Calculated properties

Formula & Space group & Theory & Remark & Direct absorption edge (α = 1 μm⁻¹) [eV] & Calculated excess of the optical onset over the energy gap [eV] & Direct absorption edge (α = 10 μm⁻¹) [eV] & Linear absorption coefficient (direct transitions, 589 nm) [per μm] & Ideal solar conversion efficiency of a 0.5 micron thick PV cell without phonon-assisted absorption [%] \\
\hline
C26H48Cl2P2Pd & P1, No. 1 & r²SCAN+rVV10 shifted to the HSE06 gap & - & 4.52 & 0.13 & 4.53 & 0.00 & 0.0 \\
thoreaulite (Ta2SnO6) & - & r²SCAN shifted to the HSE06 gap & - & 3.17 & 0.10 & 3.49 & 0.00 & 3.0 \\
Co7(HPO4)4(PO4)2 & P-1 & r²SCAN+U shifted to the HSE06 gap & - & 4.83 & 0.33 & 6.37 & 0.00 & 0.0 \\
Cs2CaAg2(SCN)6·2H2O & P21/c, No. 14 & r²SCAN+rVV10 shifted to the HSE06 gap & - & 4.67 & 0.23 & 4.90 & 0.00 & 0.0 \\
samarium iron borate (SmFe3(BO3)4) & R32, No. 155 & r²SCAN+U shifted to the HSE06 gap & 4f levels left out & 3.87 & 0.11 & 4.20 & 0.00 & 0.2 \\
Ag3N5O6 & Cmc21, No. 36 & r²SCAN shifted to the HSE06 gap & - & 3.65 & 0.08 & 4.17 & 0.00 & 0.8 \\
BiC3N3H6S6 & P-1, No. 2 & r²SCAN+rVV10 shifted to the HSE06 gap & - & 3.39 & 0.09 & 3.56 & 0.00 & 1.8 \\
Rb2FrAt3 & P-3m1, No. 164 & r²SCAN shifted to the HSE06 gap+SOC & - & 3.05 & 0.02 & 4.34 & 0.00 & 3.9 \\
Sn2BaBrF5 & P4/nmm, No. 129 & r²SCAN shifted to the HSE06 gap & - & 3.87 & 0.41 & 4.35 & 0.00 & 0.1 \\
C11H6Li2N6O & Ima2, No. 46 & r²SCAN+rVV10 shifted to the HSE06 gap & - & 4.27 & 0.22 & 5.86 & 0.00 & 0.0 \\
SnBr2 & P63/m & r²SCAN+rVV10 shifted to the HSE06 gap & - & 3.34 & 0.15 & 3.83 & 0.00 & 2.0 \\
Rb6H4Se & Cmcm & r²SCAN+rVV10 shifted to the HSE06 gap & - & 3.17 & 0.08 & 3.85 & 0.00 & 2.2 \\
Pb3Cs4F10 & I4/mmm, No. 139 & r²SCAN shifted to the HSE06 gap & - & 4.08 & 0.01 & 4.84 & 0.00 & 0.0 \\
C8H10N4O4 & P-1 & r²SCAN+rVV10 shifted to the HSE06 gap & - & 3.77 & 0.03 & 3.98 & 0.00 & 0.4 \\
RbVS2O8 & R-3, No. 148 & r²SCAN+U shifted to the HSE06 gap & - & 3.51 & 0.19 & 5.06 & 0.00 & 0.8 \\
C2H2KN9 & P21/c, No. 14 & r²SCAN+rVV10 shifted to the HSE06 gap & - & 4.90 & 0.03 & 4.90 & 0.00 & 0.0 \\
Ag2N4H12SO4 & P-421c, No. 114 & r²SCAN+rVV10 shifted to the HSE06 gap & - & 5.35 & 1.11 & 5.40 & 0.00 & 0.0 \\
C20H16Cl2O4 & P-1, No. 2 & r²SCAN+rVV10 shifted to the HSE06 gap & - & 3.13 & 0.00 & 3.45 & 0.00 & 3.2 \\
Li3YBr4Cl2 & C2 & r²SCAN+rVV10 shifted to the HSE06 gap & - & 5.63 & 0.32 & 5.87 & 0.00 & 0.0 \\
Hf2Na4Ge3O12 & R-3c, No. 167 & r²SCAN shifted to the HSE06 gap & - & 6.07 & 0.54 & 6.68 & 0.00 & 0.0 \\
TlK5Br6 & C2/m, No. 12 & r²SCAN+rVV10 shifted to the HSE06 gap & - & 5.08 & 0.03 & 5.31 & 0.00 & 0.0 \\
cesium aluminum bromide (CsAlBr4) & Pnma, No. 62 & r²SCAN+rVV10 shifted to the HSE06 gap & - & 5.92 & 0.29 & 6.49 & 0.00 & 0.0 \\
C4H17MnN3O10S & P-1, No. 2 & r²SCAN+U+rVV10 shifted to the HSE06 gap & - & 3.96 & 0.56 & 4.02 & 0.00 & 0.2 \\
PaMnAsO6 & P-31c, No. 163 & r²SCAN+U shifted to the HSE06 gap & - & 4.07 & 0.01 & 4.21 & 0.00 & 0.0 \\
CsNa2Li4B7O14 & P-1 & r²SCAN shifted to the HSE06 gap & - & 7.09 & 0.51 & 8.44 & 0.00 & 0.0 \\
Ca2SiSe4 & P21/m & r²SCAN+rVV10 shifted to the HSE06 gap & - & 3.30 & 0.51 & 3.96 & 0.00 & 2.4 \\
MnPbSrCl6 & P-31c, No. 163 & r²SCAN+U+rVV10 shifted to the HSE06 gap & - & 4.75 & 0.08 & 4.94 & 0.00 & 0.0 \\
CrRaTeO6 & C2, No. 5 & r²SCAN shifted to the HSE06 gap & - & 2.88 & 0.02 & 4.38 & 0.00 & 4.1 \\
CdSb2O6 & P-31m, No. 162 & r²SCAN shifted to the HSE06 gap & - & 3.88 & 0.34 & 5.08 & 0.00 & 0.1 \\
CrAlF5 & Immm, No. 71 & r²SCAN+U shifted to the HSE06 gap & - & 4.92 & 1.48 & 9.14 & 0.00 & 0.3 \\
C11H15N5O2 & P-1, No. 2 & r²SCAN+rVV10 shifted to the HSE06 gap & - & 4.42 & 0.02 & 4.42 & 0.00 & 0.0 \\
rubidium hydrogen sulphate (RbHSO4) & P21/c, No. 14 & r²SCAN shifted to the HSE06 gap & - & 8.70 & 1.29 & 9.55 & 0.00 & 0.0 \\